Experiment gives VC (Fm-3m) a shear modulus of 159 GPa and a Young's modulus of 434 GPa (297 K). According to DFT (PBEsol), cubic vanadium(IV) carbide has a density of states within about 0.2 eV of the Fermi energy of 0.546 states/eV per atom, a ⟨v_F⟩ of 4.788 10⁵ m/s, a Hill-averaged shear modulus G_H of 226.1 GPa, a modulus of elasticity (Hill average) of 551.9 GPa, a C11 of 703.9 GPa and a C12 of 142.2 GPa.
According to DFT (PBE), B1 Nb2 (P-3m1, No. 164) (cell parameters taken from Nb2C) has a density of states within about 0.2 eV of the Fermi energy of 0.646 states/eV per atom and a ⟨v_F⟩ of 3.995 10⁵ m/s.
According to DFT (PBEsol), Hf1 Pt1 Ru1 Si2 (I-4m2, No. 119) has a resistivity–mean free path product in the basal plane of 16.22 10⁻¹⁶ Ω m², a ρ_0λ along c of 9.451 10⁻¹⁶ Ω m², a Poisson's ratio (Voigt–Reuss–Hill average) of 0.306, an isotropic aggregate V_P of 5.425 km/s, a speed of sound (shear waves, polycrystal) of 2.865 km/s and a Debye temperature derived from elastic moduli of 384.8 K.
According to rSCAN, B1 Ga1 P2 (P-4m2, No. 115) (biaxially strained by -0.5% in the (001) plane) has a V/N of 15.7 Å³ per atom.
At the PET-OMAD-S (machine-learned potential) level, Ca1 P2 Pd2 (Fmmm, No. 69) shows an incompressibility of 120 GPa.
At the mBJ level, In2 N3 Sc1 (P-3m1, No. 164) shows a hole conductivity effective mass (directional harmonic mean) of 0.497 m_0.
At the MACE-MPA-0 (machine-learned potential) level, Pb2 S1 Se1 (P3m1, No. 156) shows a C44 of 17.58 GPa, a Poisson's ratio (Voigt–Reuss–Hill average) of 0.284, an isotropic aggregate V_P of 2.613 km/s, a speed of sound (shear waves, polycrystal) of 1.435 km/s and a Debye temperature derived from elastic moduli of 154.1 K.
According to DFT (PBEsol), MgZn2Se3 (I-4m2) has a lattice parameter a of 4.048 angstrom, a cell parameter along the c axis of 17.29 angstrom, a crystal density of 4.595 g/cc and an avg. NN distance r_NN of 2.469 angstrom.